First-principles data

As1 Ba1 In1 O1 (Pmc2₁), p-type carriers | r²SCAN + SOC (remark: The undoped crystal's own electrons and holes change the coefficient by 10 μV/K or more up to 10¹⁸ per cm³ at 600 K and up to 10¹⁹ at 900 K, and the second set's often at heavier doping and lower temperature too. Those values hang on the gap, and on giving electrons and holes the same relaxation time. r2SCAN usually makes a gap too narrow. HSE06 gives these bands a gap of 1.08 eV) | max. power factor/τ (T = 300 K) 9.4 ×10¹⁰ W/(m K² s) | max. power factor/τ (T = 600 K) 22 ×10¹⁰ W/(m K² s) | max. power factor/τ (T = 900 K) 35 ×10¹⁰ W/(m K² s)
Ag1 Al1 Hg2 Te4 (I4̄2m) | r²SCAN+rVV10 | average on-site harmonic force constant for silver 51 N/m | average on-site harmonic force constant for mercury 63 N/m | average on-site harmonic force constant for aluminum 130 N/m | average on-site harmonic force constant for tellurium 111 N/m
Cl4 Co1 Li2 (P2/m) | r²SCAN+U | ΔHf -1.64 eV per atom
PbC₁₂N₄H₁₀Cl₂ (P1̄), p-type carriers | r²SCAN + SOC | absolute Seebeck coefficient S(T = 900 K) at doping level N = 1e+18 cm⁻³ 750 uV/K | absolute Seebeck coefficient S(T = 900 K) at doping level N = 1e+19 cm⁻³ 552 uV/K | absolute Seebeck coefficient S(T = 900 K) at doping level N = 1e+20 cm⁻³ 353 uV/K | absolute Seebeck coefficient S(T = 900 K) at doping level N = 1e+21 cm⁻³ 147 uV/K